First-principles data

MgZnSi₂Sb₂P₂ (C2) by rev-vdW-DF2 (remark: doubtful: it includes the strain energy of another functional's geometry) => formation energy referenced to the I4̄ phases of MgZnSi₂P₄ and MgZnSi₂Sb₄ 60.81 meV/atom